DFT results

| Formula | Case | Method | Remark | Total spin magnetization in charge state 0 [μB] | Nearest-neighbor distance of the Si atom, to O, charge state 0 [Å] | Intrinsic atomic orbital charge, Si atom, q = 0 [e] | Largest atomic Hirshfeld spin population, on Si, charge state 0 [μB] |
|---|---|---|---|---|---|---|---|
| O₂Si-back-bonded Si dangling bond near the SiO2/Si(110) interface | 1.4 Å into the amorphous SiO2 from interface 1 | HSE06 | one site in one model | 1 | 1.622 | 1.03 | 0.56 |